| Crystal | Space group | Functional | Remark | Result |
|---|---|---|---|---|
| Au5 Pd4 Pt1 | P-1 | r2SCAN | - | calculated band gap with spin-orbit coupling 0.00 eV |
| Cu9Zn2Ga | P4/mmm | r2SCAN | - | permittivity at 633 nm (ε1) -13; permittivity at 633 nm (ε2) 4.1 |
| Ru1 Si1 Tm1 | Pnma | r2SCAN | metallic, and in good metals electrons carry most of the heat | bulk over shear modulus 2.45; longitudinal sound speed 4.89 km/s; transverse sound speed 2.51 km/s; mean sound speed 2.81 km/s; Debye temperature 324 K; minimum lattice thermal conductivity 0.83 W/(m K) |
| KPO2F2 (potassium difluorophosphate) | Pnma | r²SCAN shifted to the HSE06 gap | - | onset of direct absorption at 1 per μm 8.09 eV; calculated onset above band gap 0.72 eV; onset of direct absorption at 10 per μm 9.33 eV; direct absorption at 589 nm 0.00 per μm; efficiency of an ideal solar cell 0.5 μm thick by direct absorption 0.0 % |
| In2 Sn4 Sr3 | C2/m | r2SCAN | - | volume 31.8 Å³ per atom |
| Ba3 La1 Se4 | Cmmm | r²SCAN+rVV10 | - | elastic constant (C11) 81.8 GPa; elastic constant (C12) 15.3 GPa; elastic constant (C13) 48.5 GPa; elastic constant (C22) 116 GPa; elastic constant (C23) 14.1 GPa; elastic constant (C33) 81.6 GPa |
| S8 Sc1 Ta4 | P6_3/mmc | r2SCAN | - | interband ε2 (0.5 eV) 3.2; interband ε2 (0.75 eV) 1.8; interband ε2 (1 eV) 1.4; interband ε2 (1.25 eV) 1.6; interband ε2 (1.5 eV) 2.8; interband ε2 (2 eV) 9.0 |
| C4H12FNO4Os | Aem2 | r²SCAN+rVV10 | - | energy above hull 310 meV/atom; cohesive energy 4.17 eV/atom; density 2.76 g/cm³; formation energy with spin-orbit coupling -0.498 eV/atom |